Computed values

At the r2SCAN meta-GGA level, Cd₂MgO₅Sn₂ (space group Cm) (remark: doubtful: it includes the strain energy of another functional's geometry) shows a heat of formation of -1.52 eV per atom.

According to sX-LDA, a 2D slab of ordered PbSe₀.₅Te₀.₅ (fixed Sn₂SeTe cell) has a calculated band gap E_g of 0.87 eV.

At the evGW@r2SCAN level, AuO₂Sr (space group C2/m) shows a calculated lowest direct bandgap of 4.030 eV.

At the r2SCAN meta-GGA level, NiRhAl4 (space group P3m1) shows a heat of formation of -0.41 eV per atom.